| crystal | space group | system | theory | remark | result |
|---|---|---|---|---|---|
| LiVPtZn | F-43m | on the lattice of LiNbPtZn | HSE06 | doubtful: a missing or small moment may come from starting with too little spin, or none | calculated direct gap Eg,dir 0.748 eV; Hill shear modulus 52.88 GPa; Young's modulus (Voigt–Reuss–Hill average) 134.9 GPa; C11 141.8 GPa; C12 79.28 GPa; C44 75.19 GPa |
| Rh2GaAs | Pmc21 | - | r2SCAN+SOC | - | calculated energy gap 0.00 eV |